At the TASK level, interstitial O near the interface of SiO2 on 4H-SiC(11-20) (1.1 Å into the 4H-SiC from interface 2, bonded to 2 Si at charge 0, bonded to 2 Si at charge -2) (remark: one site in one model; its rebonding leaves an atom further out short of a bond; not converged with the cell's size; its depth differs with its charge; the same calculation in HSE06 missed its lab check) shows a transition level above valence band of 4H-SiC (-1/-2) of 1.86 eV.
According to DD-PBE0 on HSE06 geometries, the vacancy-Ga pair (Vac_O–Ga_Zr) in m-ZrO2 (charge -2, spin 1/2, on the O site with 3 Zr at a mean 2.09 Å, about C1 symmetry, nucleus: Zr with 7 O at 2.04 to 2.27 Å, 3.46 Å from the atom with the most spin) has a net spin on the atom (in its Voronoi cell) of 0.013 electrons.
At the r2SCAN+rVV10//rev-vdW-DF2 level, the reaction Hf(NH3)CpCl3* → Hf(HCl)(NH2)CpCl2* on Hf/N-terminated HfN(100) (remark: the same calculation in rev-vdW-DF2 missed its lab check; an adsorbate's ring lies on the surface, and has nearly left its metal; the barrier may be far too high, as the path may not begin at the reactant's lowest pose; a reactant or product has no intact minimum; further bonds break past the saddle) shows an activation barrier from the adsorbed reactant of 2.25 eV.
At the RPBE//r2SCAN+rVV10 level, the etch reaction GaF3(s) + H2(g) → GaHF2(g) + HF(g) of bulk solid GaF3 (R-3c) (remark: only r2SCAN+rVV10 has a lab check's verdict) shows an overall reaction energy per atom removed of 1.36 eV.
According to RPBE//r2SCAN+rVV10, the etch step (*N)SiF3 + H2O(g) → *NH + SiF3(OH)(g) (H2O breaking the last Si-N back bond; once the site has reacted with 2 HF; the site also has a dative bond to *NH2) on β-Si3N4(10-10) with NH2 and NH coverages of 4.5 and 4.5 nm⁻² (1.32 nm² supercell) (remark: r2SCAN+rVV10 missed its lab check on barriers; a higher saddle may lie on the way) has an activation barrier (from the adsorbed state) of 0.86 eV and a transition-state energy (relative to the separated reactants) of 0.66 eV.
According to HSE, interstitial hydrogen near the HfSiO4/Si(001) heterointerface (0.2 Å into the amorphous HfSiO4 from interface 1, the upper (001) face of Si against HfSiO4, bonded to 1 Hf + 1 Si at charge +1, bonded to 1 Si at charge -1) (remark: one site in one model) has a net spin moment (charge state +1) of 0.00 μB, a length of the H atom's shortest bond, to Si (charge state +1) of 1.510 Å and an intrinsic atomic orbital (IAO) charge of the H atom (charge state +1) of -0.16 e.
According to r²SCAN, an Al-for-Ge substitution (Al_Ge) in α-quartz GeO2 (No. 152) (total spin moment of 2 μB in the +1 charge state and 1 μB in the 0 charge state, with a metastable structure in the +1 charge state) (remark: one charge would lose its carrier to a band) has a mass-weighted displacement ΔQ between the charge states (+1/0) of 1.50 amu^½ Å and a largest displacement of an atom between the charge states (+1/0) of 0.12 Å.
According to HSE, a Rh-for-Al substitution (Rh_Al) in sapphire (Al2O3) (charge -1, spin 1/2, about C1 symmetry, nucleus: O with 3 Al at 1.78 to 1.93 Å and 1 Rh at 2.21 Å, 2.21 Å from the atom with the most spin) has a net p spin on the atom (in its PAW sphere) of 0.074 electrons.
At the HSE level, N on Si's site near the interface of pseudomorphic Si0.75Ge0.25 on Si(001) (3.7 Å from interface 1 into the Si, bonded to 4 Si atoms) (remark: one site in one model; this method missed its lab check; includes rebonding) shows a vertical level above valence band of Si0.75Ge0.25 (charge +1 to 0) of 0.48 eV, a relaxation energy after the vertical transition (charge +1 to 0) of 0.31 eV, a vertical level above valence band of Si0.75Ge0.25 (charge 0 to +1) of -0.24 eV, a relaxation energy after the vertical transition (charge 0 to +1) of 0.41 eV and a mass-weighted displacement ΔQ between the charge states (+1/0) of 5.3 amu^½ Å.
At the harmonic transition-state theory on rev-vdW-DF2 level, the elementary step TaCl5* → TaCl4* + Cl* on Al3Ta(110) (Al termination) with CH3CH(CH2)CH3 pre-adsorbed at 3.6 per nm² (1.4 nm² surface supercell) (remark: this method missed its lab check on clean surfaces' barriers; the layer rearranges into a higher form than its reference, and a lower one may exist; may be too fast, as any rise to the separated fragments isn't counted) shows a log10 of the forward rate constant in s⁻¹ (200 °C) of 9.2, a log10 of the forward rate constant in s⁻¹ (300 °C) of 9.8, a log10 of the forward rate constant in s⁻¹ (400 °C) of 10.2 and a log10 of the reaction probability per collision from the gas (300 °C, if the layer doesn't block it) of -5.1.
At the GGA-PBEsol level, N diffusion along the Σ5 (210)[001] symmetric tilt grain boundary in fcc Ir (remark: the same calculation in r2SCAN missed its lab check) shows a segregation energy from its most stable site in bulk Ir (negative if bound) of -1.41 eV.
At the ωB97X-D3(BJ) level, the gas-phase protolysis MoHCp(CO)3 + CH3OH → Mo(CH3O)Cp(CO)3 + H2 shows a Mo-O distance (new bond in the first product) of 2.05 Å, a Mo-O Mayer bond order (new bond in the first product) of 0.81, a Hirshfeld charge on the Mo in the first product of 0.41 e, a H-H distance (new bond in the second product) of 0.76 Å and a H-H Mayer bond order (new bond in the second product) of 1.00.
According to rev-vdW-DF2//r2SCAN+rVV10, the etch step (*Si)SiH3 + *Ge-H → *Si-*Ge + SiH4(g) (SiH4 leaving, with a neighbour's H; once the site has reacted with 2 H2) on Si0.5Ge0.5(100)-(2×1), with one H on each dimer atom (at the Si that starts bonded to H at 1.48, H at 1.49, H at 1.49 and Si at 2.35 Å, whose 2.35 Å bond breaks, 1.22 nm² cell) (remark: r2SCAN+rVV10 missed its lab check on desorption; a better way to the gas may need less; may include the relief of strain in an etched pit; one random arrangement of the alloy) has a desorption energy of the gaseous product of -0.03 eV.
According to ωB97M-V/SMD//B3LYP-D4 with no outer waters, the reaction [Y(H2O)8]³⁺ + Br⁻ ⇌ [YBr(H2O)7]²⁺ + H2O in aqueous solution (remark: this method missed its lab check; the method's mean absolute error on like measurements is 9.3 log units) has a log10 of the binding constant at 25 °C of 2.3 and a standard Gibbs energy of reaction at 25 °C of -13.4 kJ/mol.
According to RPBE//r2SCAN+rVV10, Ge(110), with one H on each top Ge atom, after adsorbing 4.4 HF per nm² (1.36 nm² cell) (remark: a rebuilt layer, which a real surface needn't reach; r2SCAN+rVV10 missed its lab check on level shifts) has a shift of the vacuum level from the unmodified surface (against the potential deep in the slab) of 0.51 eV.
At the ωB97M-V/SMD//B3LYP-D4 level, the third transition state in the aqueous cleavage of the Si-O bond of Si-OH at a corner of the cage Si4O6, whose other corners bear H (a cluster model of SiO2) by HF2⁻ (3 further explicit waters, etchant at 1 mol/L, associative path; at this point: Si-O breaks) shows a Si-O Wiberg bond order (bond to the leaving group) of 0.07, an intrinsic atomic orbital charge on the central Si of 1.94 e and an intrinsic atomic orbital charge on the leaving O of -0.75 e.
At the HISS level, a-InGaZnO (In:Ga:Zn = 2:1:2) with one O atom replaced by Cl (oxygen position formerly bound to one zinc (2.01 Å) and three indium atoms (2.08, 2.19, 2.24 Å)) (remark: a learned potential made the glass; not checked against measurements; one site in one model) shows a Fermi level, counted upwards from the conduction band minimum, at which the ion takes two electrons and parts into a neutral O vacancy and a distant ion (charge +1) of -0.12 eV.
At the rev-vdW-DF2 level, Al(CH3)2Cl/RuAl(100) (Al termination, CO precoverage 11.2 nm⁻²) (1.07 nm² surface supercell) (remark: this method missed its lab check on clean surfaces) shows an adsorption energy (negative if bound) of -0.31 eV.
According to harmonic transition-state theory on rev-vdW-DF2, N,N'-dimethylacetamidinate detachment from adsorbed Al(Me-amd)(CH3)2 on aluminum-terminated Ni2Al3(10-11), leaving Al(CH3)2* and Me-amd* (Me-amd: N,N'-dimethylacetamidinate) (remark: this method missed its lab check on barriers) has a log10 of the forward rate constant in s⁻¹ (200 °C) of 7.7, a log10 of the forward rate constant in s⁻¹ (300 °C) of 8.8, a log10 of the forward rate constant in s⁻¹ (400 °C) of 9.5, a log10 of the backward rate constant in s⁻¹ (300 °C, per site at unit coverages) of 6.8 and a log10 of the reaction probability per collision from the gas (300 °C) of 0.0.
According to transition-state theory on rev-vdW-DF2//r2SCAN+rVV10, the reaction O-Ge(OMe)3* + H2O → O-Ge(OH)(OMe)2* + MeOH (co-reactant's ligand exchange; following O-H* + Ge(OMe)4 → O-Ge(OMe)3* + MeOH; the grafted Ge is bonded to one O of the surface) on hydroxylated α-cristobalite SiO2(101) (single silanols, 4.9 OH/nm²) (1.63 nm² surface cell) (remark: r2SCAN+rVV10 missed its lab check on barriers; a higher saddle may lie on the way; the products lie above the transition state) has a log10 of the rate constant of crossing the barrier in s⁻¹ (from the adsorbed state, 300 °C) of 5.9 and a log10 of the rate constant of crossing the barrier in s⁻¹ (from the adsorbed state, 400 °C) of 7.0.
According to optB88-vdW//rev-vdW-DF2, Co(acac)2 adsorbed on Co/Si-terminated CoSi(100) precovered with 5.1 CH3 per nm² (1.56 nm² cell, acac: acetylacetonate) (remark: the same calculation in rev-vdW-DF2 missed its lab check on clean surfaces; it binds differently on the clean surface) has a change in adsorption energy from the clean surface (positive if weaker) of 2.03 eV.
At the r2SCAN+rVV10 level, an isolated Co adatom at the B-type step (triangular microfacet) on Zn(0001) (remark: this method missed its lab check on metal adatoms; one such structure, met by chance) shows an adsorption energy from the free atom, once it has entered or rearranged the surface of -3.762 eV.
At the HSE level, Mn on Ga's site next to interstitial N in wurtzite GaN (P63mc) (charge +1, spin 2, about Cs symmetry, nucleus: N with 1 N at 1.27 Å, 2 Ga at 2.01 Å and 1 Mn at 2.03 Å, part of the defect, 2.03 Å from the atom with the most spin) (remark: a state with opposed spins is lower; not HSE06's ground state) shows a net p spin on the atom (in its PAW sphere) of 0.115 electrons.
At the RPBE level, the Bi impurity at the Mo(110)/bcc-Ta(110) coincidence-site-lattice interface (1 solute per 0.63 nm², 9:8 surface unit cell match, twist angle 19.5°, Ta strain 1.1% and 1.1%) (remark: not checked against measurements; an idealized interface, with no sites tried inside the Ta; an atom of the conductor has entered the other material) shows a segregation energy from a substitutional site in bulk Mo (negative if bound) (most stable site) of -0.19 eV.